the barium lanthanum copper oxide BaLaCu₂O₅ (space group P4/mmm) was studied in DFT (r2SCAN), where its volumetric mass density equals 6.61 g/cc, its ΔE vs. competing phases equals 59 meV/atom, its E_coh equals 5.15 eV/atom and its D(EF) equals 0.33 per eV per atom. Within DFT (r2SCAN), InSbO₄ (space group I4₁md) is found to have a volume per atom of 12.3 A^3/atom.